r²SCAN gives TiRuIrPt (No. 47) a field gradient Vzz (Ru) of -1.28 ×10²¹ V/m² and a field gradient's asymmetry (Ru) of 0.68.
r²SCAN predicts that Ni4B3 (No. 62) has a width of hyperbolic range of 0.00 eV.
r²SCAN predicts that EuPtCd (No. 62) has a field gradient Vzz (Pt) of -17.7 ×10²¹ V/m² and a field gradient's asymmetry (Pt) of 0.90.
r2SCAN+U predicts that KNiCoF6 (No. 5) has an electron density of states mass of 28 m_e, an effective density of conduction states at 300 K of 3.8e+21 per cm³, a distance to the next conduction band of its spin of 0.17 eV, a hole density of states mass of 26 m_e, an effective density of valence states at 300 K of 3.4e+21 per cm³ and a distance to the next valence band of its spin of 0.05 eV.
r²SCAN predicts that Y5Co3 (No. 140) has a mean field temperature of 549 K and a Curie Weiss temperature of 121 K.
r2SCAN with HSE06 band edges gives a K_i center in KNd(SO4)2·H2O (No. 14) (remark: further charges may be stable) a classical barrier to nonradiative capture (hole capture at charge 0) of 0.15 eV.
r2SCAN+SOC predicts that CaMn4Ga8 (No. 139) has an orbital moments (spins along [0 −0.03 1], Mn) of 0.012 μB and an orbital moments (spins along a, Mn) of 0.014 μB.
r2SCAN+SOC predicts that CrMnIr2 (No. 123) has a magnetic anisotropy constant of -25.6 MJ/m³ and a magnetic anisotropy energy of -4.3 meV per magnetic atom.